| Formula | Symmetry | Case | Functional | Result |
|---|---|---|---|---|
| Nb$_{2}$VN$_{3}$ | P-3m1 | - | DFT (PBEsol) | bulk modulus K 339 GPa |
| Ti2Fe3IrSi2 | Pn-3m | - | r2SCAN meta-GGA | maximum local moment m$_{max}$ 1.17 Bohr magnetons; saturation magnetization 0.00 T; magnitude of the spin polarisation P at the Fermi energy 0.00 %; min(E$_{non}$-FM) − E$_{FM}$ -48 meV per magnetic atom |
| ZnFeO$_{2}$ | Pna2$_{1}$ | - | r²SCANh | mean atomic volume 12 Å³ per atom |
| SrFe4O7 | P63/m | - | r²SCAN+U | magnetic moment 0.0 μB/atom |
| CaY$_{2}$Fe$_{3}$C$_{6}$ | Amm2 | - | r2SCAN meta-GGA | mean atomic volume 12 Å³ per atom |
| Bi$_{2}$PN | P1 | - | r²SCAN+rVV10 | mean atomic volume 24 Å³ per atom |
| Ag2TiNbS4 | Pmmn | - | r²SCAN+rVV10 | magnetic moment 0.0 μB/atom |
| rock salt LaSe | Fm-3m | (100) face | r2SCAN meta-GGA | surface energy 0.5 J/m2 |